First-principles data

Calculations on cleavage of the Sn-O bond of a Sn(OH)3-OSn(OH)2CH3 model cluster (tin-oxo resist) by the anion HF2⁻ in water (pathway with the entering group first bound to the metal, at 1 M etchant with 3 more explicit waters) with ωB97M-V/SMD//B3LYP-D4 (remark: this method missed its lab check; includes the metal's uptake of water; the metal may hold too few waters; forms with a further bridge, which can be much lower, were left out) yield an electronic energy ΔE of the prereaction complex referenced to the free reactants of -122.6 kJ mol⁻¹, an electronic energy of the first transition state (Sn-F bond formation) relative to the separated reactants of -102.7 kJ mol⁻¹, an electronic energy ΔE of intermediate 1 (bond unbroken, new ligand other than H₂O on the metal centre) with respect to the free reactants of -153.4 kJ mol⁻¹, an electronic energy of transition state 2, where the tin–fluorine bond forms, relative to infinitely separated reactants of -121.1 kJ mol⁻¹, a relative electronic energy of intermediate 2 with the bond uncleaved and a new ligand other than water at the metal center (separated reactants = 0) of -182.5 kJ mol⁻¹ and an electronic energy ΔE of the third TS (rupture of the Sn–O bond) measured from the isolated reactants of -145.6 kJ mol⁻¹.

With ωB97M-V/SMD//B3LYP-D4, we obtain for Si-N bond breaking in silicon nitride (modeled by the cluster Si(NH2)2(OH)-NH2) by an aqueous F⁻/NH4⁺ etchant (associative mechanism, 3 additional explicit waters, preformed etchant complex at 1 mol/L) (remark: this method missed its lab check) an electronic energy ΔE of the prereaction complex referenced to the free reactants of -50.2 kJ mol⁻¹, an electronic energy of the first transition state (Si-F bond formation) relative to the separated reactants of -18.8 kJ mol⁻¹, an electronic energy of the adduct intermediate relative to the separated reactants of -81.4 kJ mol⁻¹, an E_el(TS2, Si–N cleavage) − E_el(separated reactants) of -52.7 kJ mol⁻¹ and an E_elec(PC) rel. to isolated reactants of -123.3 kJ mol⁻¹.

Calculations on the aqueous cleavage of the Si-O bond of SiF3-OSi(OH)3 (a cluster model of SiO2) by HF (6 further explicit waters, etchant at 1 mol/L, associative path) with ωB97M-V/SMD//B3LYP-D4 (remark: this method missed its lab check) yield an electronic energy ΔE of the prereaction complex referenced to the free reactants of -62.8 kJ mol⁻¹, an electronic energy ΔE of transition state 1 (hydrogen transfer and Si–F bond formation) referenced to the free reactants of -57.2 kJ mol⁻¹, a first-intermediate (adduct) electronic energy relative to the free reactants of -105.2 kJ mol⁻¹, an electronic energy of transition state 2, where the silicon–oxygen bond forms, relative to infinitely separated reactants of -85.7 kJ mol⁻¹, an electronic energy of the second intermediate (adduct) relative to the isolated reactants of -104.1 kJ mol⁻¹ and an electronic energy change from the separated reactants to transition state 3 (hydrogen transfer) of -90.7 kJ mol⁻¹.

Calculations on phosphorus–oxygen bond rupture in a cluster model of P2O5–SiO2 glass, PO(OH)2-OSi(OH)3, on reaction with HF in aqueous media (3 additional explicit water molecules, 1 M etchant, associative mechanism) with ωB97M-V/SMD//B3LYP-D4 (remark: this method missed its lab check) yield an electronic energy ΔE of the prereaction complex referenced to the free reactants of -71.4 kJ mol⁻¹.

Calculations on the aqueous oxidation of the Si-As bond of SiH2(OH)-AsH2 (a cluster model of arsenic-doped silicon) by H2O2 with HF (3 further explicit waters, etchant at 1 mol/L, its parts already together, multistep oxidation) with ωB97M-V/SMD//B3LYP-D4 (remark: this method missed its lab check) yield an electronic energy ΔE of the prereaction complex referenced to the free reactants of -31.2 kJ mol⁻¹, an electronic energy of the adduct intermediate relative to the separated reactants of 42.2 kJ mol⁻¹, an electronic energy of the second transition state relative to the separated reactants (As-O forms, Si-As breaks, O-O breaks and 2 H transfers) of 46.7 kJ/mol and an E_elec(PC) rel. to isolated reactants of -428.0 kJ mol⁻¹.

Calculations on the aqueous cleavage of the Si-N bond of Si(NH2)3-NH2 (a cluster model of silicon nitride) by water (2 further explicit waters, in pure water, associative path) with ωB97M-V/SMD//B3LYP-D4 (remark: this method missed its lab check) yield an electronic energy ΔE of the prereaction complex referenced to the free reactants of -42.2 kJ mol⁻¹, an electronic energy of the first transition state (Si-O bond formation) relative to the separated reactants of 25.4 kJ mol⁻¹, an electronic energy of the adduct intermediate relative to the separated reactants of -69.9 kJ mol⁻¹, an E_el(TS2, Si–N cleavage) − E_el(separated reactants) of -58.3 kJ mol⁻¹ and an E_elec(PC) rel. to isolated reactants of -109.7 kJ mol⁻¹.

With ωB97M-V/SMD//B3LYP-D4, we obtain for Si–N bond cleavage in Si(CH3)3-NHSiH3 (SiCN cluster model) by OH⁻ and N(CH3)4⁺ in aqueous solution (associative mechanism, 3 additional explicit waters, preformed etchant complex at 1 mol/L) (remark: this method missed its lab check) an electronic energy ΔE of the prereaction complex referenced to the free reactants of -35.2 kJ mol⁻¹, an electronic energy of the first transition state (Si-O bond formation) relative to the separated reactants of 15.6 kJ mol⁻¹, an electronic energy of the adduct intermediate relative to the separated reactants of 8.2 kJ mol⁻¹, a relative electronic energy of transition state 2 (Si-N scission and H transfer, separated reactants as zero) of 26.0 kJ mol⁻¹ and an E_elec(PC) rel. to isolated reactants of -82.4 kJ mol⁻¹.

With ωB97M-V/SMD//B3LYP-D4, we obtain for WO2(OH)–OWO2OH + H3O⁺(aq) (W–O acid hydrolysis, WO3 cluster model) (+1 explicit H2O, [etchant] = 1 M, hydrolytic route) (remark: this method missed its lab check; includes the metal's uptake of water; the metal may hold too few waters; with so few waters the separated reactants lie too high, so the etchant seems too reactive; forms with a further bridge, which can be much lower, were left out) an electronic energy ΔE of the prereaction complex referenced to the free reactants of -68.3 kJ mol⁻¹, an E_el(TS) − ΣE_el(isolated reactants) for W–O cleavage of -25.0 kJ mol⁻¹ and an E_elec(PC) rel. to isolated reactants of -15.8 kJ mol⁻¹.

With ωB97M-V/SMD//B3LYP-D4, we obtain for Ta-N bond breaking by aqueous HCl etchant on surface-oxidized Ta nitride (surface cluster model TaO(OH)2-NHTaO(OH)2) (pathway with the new ligand coordinating to the metal first, 3 additional explicit waters, preformed etchant complex at 1 mol/L) (remark: this method missed its lab check; includes the metal's uptake of water; the metal may hold too few waters; forms with a further bridge, which can be much lower, were left out) an electronic energy ΔE of the prereaction complex referenced to the free reactants of -201.4 kJ mol⁻¹, an electronic energy of the first transition state (Ta-Cl bond formation) relative to the separated reactants of -186.8 kJ mol⁻¹, an electronic energy, with respect to the isolated reactants, of the intermediate with the bond unbroken and a new group other than H2O bound to the metal centre of -218.1 kJ mol⁻¹, a relative electronic energy of transition state 2 (Ta-N scission and H transfer, separated reactants as zero) of -161.7 kJ mol⁻¹ and an E_elec(PC) rel. to isolated reactants of -252.9 kJ mol⁻¹.

With ωB97M-V/SMD//B3LYP-D4, we obtain for aqueous H2O attack, assisted by H3PO4, on the Si-O bond of the Si(CH2CH2CF3)(CH3)2-OSiH3 cluster (silylated oxide or low-k film model) (direct reaction in 1 M etchant without forming an adduct, 3 extra explicit solvent waters) (remark: this method missed its lab check) an electronic energy ΔE of the prereaction complex referenced to the free reactants of -42.2 kJ mol⁻¹, an electronic energy of the transition state relative to the separated reactants (Si-O forms, Si-O breaks and 2 H transfers) of 29.9 kJ/mol and an E_elec(PC) rel. to isolated reactants of -30.8 kJ mol⁻¹.

Calculations on Si-Si bond breaking in SiHF-Si by OH⁻/N(CH3)4⁺ in water, edge site, ten-atom Si cage with H termination, (100)-face cluster model (associative mechanism, 3 additional explicit waters, preformed etchant complex at 1 mol/L) with ωB97M-V/SMD//B3LYP-D4 (remark: this method missed its lab check) yield an electronic energy ΔE of the prereaction complex referenced to the free reactants of -36.0 kJ mol⁻¹, a first-intermediate (adduct) electronic energy relative to the free reactants of -103.5 kJ mol⁻¹, an E_el(INT2, bond cleaved, new group on the center) − E_el(separated reactants) of -105.6 kJ mol⁻¹, an electronic energy change from the separated reactants to transition state 3 (hydrogen transfer) of -84.8 kJ mol⁻¹ and an E_elec(PC) rel. to isolated reactants of -168.9 kJ mol⁻¹.

Calculations on the Si–Si bond-breaking reaction of NH4⁺/F⁻ with SiH2F-SiH3, a cluster model for silicon, in water (associative mechanism, 3 additional explicit waters, preformed etchant complex at 1 mol/L) with ωB97M-V/SMD//B3LYP-D4 (remark: this method missed its lab check) yield an electronic energy ΔE of the prereaction complex referenced to the free reactants of -34.5 kJ mol⁻¹, a first-intermediate (adduct) electronic energy relative to the free reactants of -62.2 kJ mol⁻¹, an electronic energy of the second transition state relative to the separated reactants (Si-O forms and Si-Si breaks) of 14.7 kJ/mol, an E_el(INT2, bond cleaved, new group on the center) − E_el(separated reactants) of -8.6 kJ mol⁻¹, a relative electronic energy of TS3 (transfer of 2 H, separated reactants = 0) of 11.5 kJ mol⁻¹ and an E_elec(PC) rel. to isolated reactants of -165.9 kJ mol⁻¹.

With ωB97M-V/SMD//B3LYP-D4, we obtain for the aqueous cleavage of the Si-F bond of Si(OH)3-F by acid hydrolysis with H3O⁺ (no further explicit waters, etchant at 1 mol/L, associative path) (remark: this method missed its lab check; with so few waters the separated reactants lie too high, so the etchant seems too reactive) an electronic energy ΔE of the prereaction complex referenced to the free reactants of -33.3 kJ mol⁻¹, an electronic energy ΔE of transition state 1 (hydrogen transfer and Si–O bond formation) referenced to the free reactants of 14.4 kJ mol⁻¹, an electronic energy of the adduct intermediate relative to the separated reactants of -19.6 kJ mol⁻¹, a relative electronic energy of transition state 2 (Si-F scission and H transfer, separated reactants as zero) of 106.8 kJ mol⁻¹ and an E_elec(PC) rel. to isolated reactants of 52.2 kJ mol⁻¹.

Calculations on the aqueous cleavage of the Si-Si bond of SiH3-SiH3 (a cluster model of silicon) by water (6 further explicit waters, in pure water, associative path) with ωB97M-V/SMD//B3LYP-D4 (remark: this method missed its lab check) yield an electronic energy ΔE of the prereaction complex referenced to the free reactants of -14.9 kJ mol⁻¹, an electronic energy change from the isolated reactants to the first TS (silicon–oxygen bond formation and 2 hydrogen transfers) of 67.4 kJ mol⁻¹, a first-intermediate (adduct) electronic energy relative to the free reactants of 59.9 kJ mol⁻¹, an E_elec of the Si–Si cleavage transition state TS2 relative to the sum of the isolated reactant energies of 72.7 kJ mol⁻¹, an E_el(INT2, bond cleaved, new group on the center) − E_el(separated reactants) of 66.1 kJ mol⁻¹ and an electronic energy change from the separated reactants to transition state 3 (hydrogen transfer) of 69.7 kJ mol⁻¹.

Calculations on the aqueous cleavage of the Si-O bond of Si(OH)2F-OSiH3 (a cluster model of SiO2) by F⁻ (4 further explicit waters, etchant at 1 mol/L, associative path) with ωB97M-V/SMD//B3LYP-D4 (remark: this method missed its lab check) yield an electronic energy ΔE of the prereaction complex referenced to the free reactants of -64.9 kJ mol⁻¹, an electronic energy of the first transition state (Si-F bond formation) relative to the separated reactants of -56.5 kJ mol⁻¹, an electronic energy of the adduct intermediate relative to the separated reactants of -84.4 kJ mol⁻¹, an E_el(TS2, Si–O cleavage) − E_el(separated reactants) of -14.4 kJ mol⁻¹ and an E_elec(PC) rel. to isolated reactants of -46.5 kJ mol⁻¹.

Calculations on the oxidation of the Si–Si bond in the silicon cluster model SiH(SiH3)2-SiH3 by HO2⁻ in aqueous solution (etchant conc. 1 M, multistep oxidation, 0 extra explicit H2O) with ωB97M-V/SMD//B3LYP-D4 (remark: this method missed its lab check; with so few waters the separated reactants lie too high, so the etchant seems too reactive) yield an electronic energy ΔE of the prereaction complex referenced to the free reactants of -11.2 kJ mol⁻¹, an electronic energy of the adduct intermediate relative to the separated reactants of -49.5 kJ mol⁻¹, an electronic energy of the second transition state relative to the separated reactants (Si-O forms, Si-Si breaks and O-O breaks) of -19.0 kJ/mol and an E_elec(PC) rel. to isolated reactants of -543.0 kJ mol⁻¹.

Calculations on the wet-etch step in which aqueous HF2⁻ breaks the Al-O bond of the Al2O3 cluster model AlCl2(H2O)-OAl(OH)2(H2O) (pathway with the entering group first bound to the metal, at 1 M etchant with 3 more explicit waters) with ωB97M-V/SMD//B3LYP-D4 (remark: this method missed its lab check; includes the metal's uptake of water; the metal may hold too few waters; forms with a further bridge, which can be much lower, were left out) yield an electronic energy ΔE of the prereaction complex referenced to the free reactants of -115.8 kJ mol⁻¹, an electronic energy ΔE of transition state 1 (hydrogen transfer and Al–F bond formation) referenced to the free reactants of -97.6 kJ mol⁻¹, an electronic energy ΔE of intermediate 1 (bond unbroken, new ligand other than H₂O on the metal centre) with respect to the free reactants of -163.5 kJ mol⁻¹, an E_el(TS2) − E_el(separated reactants) for Al-F bond formation and H transfer of -110.7 kJ mol⁻¹, a relative electronic energy of intermediate 2 with the bond uncleaved and a new ligand other than water at the metal center (separated reactants = 0) of -181.6 kJ mol⁻¹ and an electronic energy ΔE of the third TS (rupture of the Al–O bond) measured from the isolated reactants of -128.9 kJ mol⁻¹.

With ωB97M-V/SMD//B3LYP-D4, we obtain for the acid hydrolysis of the Si-O bond in the silicon oxynitride cluster model Si(OH)3-OSi(NH2)3 by aqueous H3O⁺ (3 additional explicit water molecules, 1 M etchant, associative mechanism) (remark: this method missed its lab check) an electronic energy ΔE of the prereaction complex referenced to the free reactants of -99.2 kJ mol⁻¹, an electronic energy change from the isolated reactants to the first TS (silicon–oxygen bond formation and 2 hydrogen transfers) of -30.1 kJ mol⁻¹, an electronic energy of the adduct intermediate relative to the separated reactants of -54.4 kJ mol⁻¹, an E_el(TS2, Si–O cleavage) − E_el(separated reactants) of -5.4 kJ mol⁻¹ and an E_elec(PC) rel. to isolated reactants of -80.2 kJ mol⁻¹.

Calculations on the reaction in which H2O2 in water oxidizes the aluminum–arsenic bond of the AlAs model cluster AlCl2(H2O)-AsH2 (3 extra explicit H2O, [etchant] = 1 M, multistep oxidation pathway) with ωB97M-V/SMD//B3LYP-D4 (remark: this method missed its lab check; includes the metal's uptake of water; the metal may hold too few waters) yield an electronic energy ΔE of the prereaction complex referenced to the free reactants of -58.7 kJ mol⁻¹, an electronic energy of TS1 relative to separated reactants, H transfer of -9.0 kJ mol⁻¹, an electronic energy of the first intermediate relative to the separated reactants (with the bond whole and no new group other than water on the metal) of -111.0 kJ/mol, an electronic energy of transition state 2, where the aluminum–oxygen bond forms, relative to infinitely separated reactants of -77.9 kJ mol⁻¹, a relative electronic energy of intermediate 2 with the bond uncleaved and a new ligand other than water at the metal center (separated reactants = 0) of -97.5 kJ mol⁻¹ and a relative electronic energy of TS3 (transfer of 2 H, separated reactants = 0) of -65.1 kJ mol⁻¹.

Calculations on Si–Ge bond oxidation in SiH2(GeH3)-GeH3 (SiGe model cluster) by aqueous HO2⁻ (6 extra explicit H2O, [etchant] = 1 M, multistep oxidation pathway) with ωB97M-V/SMD//B3LYP-D4 (remark: this method missed its lab check) yield an electronic energy ΔE of the prereaction complex referenced to the free reactants of -29.7 kJ mol⁻¹, an electronic energy of the first transition state (Si-O bond formation) relative to the separated reactants of -26.9 kJ mol⁻¹, an electronic energy of the adduct intermediate relative to the separated reactants of -38.5 kJ mol⁻¹, a ΔE_TS2 vs. isolated reactants, Ge-O formation + Si-Ge scission + O-O scission + H transfer of 2.1 kJ mol⁻¹ and an E_elec(PC) rel. to isolated reactants of -477.1 kJ mol⁻¹.

With ωB97M-V/SMD//B3LYP-D4, we obtain for the Si(OH)3-C2H5 cluster (modelling a low-k film, as deposited or after a plasma) undergoing Si-C bond cleavage by HF2⁻ in water (3 additional explicit water molecules, 1 M etchant, associative mechanism) (remark: this method missed its lab check) an electronic energy ΔE of the prereaction complex referenced to the free reactants of -62.7 kJ mol⁻¹, an electronic energy of the first transition state (Si-F bond formation) relative to the separated reactants of 1.5 kJ mol⁻¹, an electronic energy of the adduct intermediate relative to the separated reactants of -22.2 kJ mol⁻¹, a relative electronic energy of transition state 2 (Si-C scission and H transfer, separated reactants as zero) of 93.5 kJ mol⁻¹ and an E_elec(PC) rel. to isolated reactants of -159.2 kJ mol⁻¹.

Calculations on Si-O bond breaking by aqueous HF/H3PO4 etchant in the Si(CH3)2(OH)-OSiH3 cluster model of low-k carbon-doped oxide (associative mechanism, 3 additional explicit waters, preformed etchant complex at 1 mol/L) with ωB97M-V/SMD//B3LYP-D4 (remark: this method missed its lab check) yield an electronic energy ΔE of the prereaction complex referenced to the free reactants of -45.1 kJ mol⁻¹, an electronic energy change from the isolated reactants to the first TS (silicon–fluorine bond formation and 2 hydrogen transfers) of 14.3 kJ mol⁻¹, an electronic energy of the adduct intermediate relative to the separated reactants of -21.3 kJ mol⁻¹, a ΔE_el(TS2, Si–O cleavage + 2 H transfers) vs. separated reactants of 4.3 kJ mol⁻¹ and an E_elec(PC) rel. to isolated reactants of -55.7 kJ mol⁻¹.

With ωB97M-V/SMD//B3LYP-D4, we obtain for SiH(GeH3)2-H + CH3CO3H + HF in water, oxidation at the Si-H bond (cluster model of SiGe) (3 more explicit waters, c(etchant) = 1 mol/L, etchant preassembled, oxidation in one step) (remark: this method missed its lab check) an electronic energy ΔE of the prereaction complex referenced to the free reactants of -25.3 kJ mol⁻¹, an electronic energy of the transition state relative to the separated reactants (Si-O forms, H-O forms, Si-H breaks, O-O breaks and 4 H transfers) of 97.9 kJ/mol and an E_elec(PC) rel. to isolated reactants of -450.6 kJ mol⁻¹.

Calculations on HF-induced splitting of MoO2(OH)-OMoO2OH (MoO3 model cluster) at its Mo–O bond under aqueous conditions (pathway with the entering group first bound to the metal, at 1 M etchant with 2 more explicit waters) with ωB97M-V/SMD//B3LYP-D4 (remark: this method missed its lab check; includes the metal's uptake of water; the metal may hold too few waters; forms with a further bridge, which can be much lower, were left out) yield an electronic energy ΔE of the prereaction complex referenced to the free reactants of -54.0 kJ mol⁻¹, an electronic energy ΔE of transition state 1 (hydrogen transfer and Mo–F bond formation) referenced to the free reactants of -39.8 kJ mol⁻¹, an electronic energy, with respect to the isolated reactants, of the intermediate with the bond unbroken and a new group other than H2O bound to the metal centre of -96.4 kJ mol⁻¹, a relative electronic energy of transition state 2 (Mo-O scission and H transfer, separated reactants as zero) of -43.1 kJ mol⁻¹ and an E_elec(PC) rel. to isolated reactants of -67.0 kJ mol⁻¹.